Simulation summary

Sc in place of Al at the Σ = 3 (112) symmetric tilt grain boundary (tilt axis [1-10]) in L1_2 Al3Sc, substituting on the most open Al site, one antisite atom per 1.64 nm² | DFT-r2SCAN (remark: not checked against measurements) | solute segregation energy, referenced to a substitutional site in bulk Al3Sc (negative values favour segregation) -0.81 eV